Simulation summary

PET-MAD-S 1.6+D3(BJ) (machine-learned potential) predicts that Bi3SbS3Te3 (Cm) has a mean atomic volume of 30.1 Å³/atom.
WC predicts that ZnInAlO4 (R3m) (remark: doubtful: it includes the strain energy of another functional's geometry) has an enthalpy of formation of -2.14 eV atom⁻¹.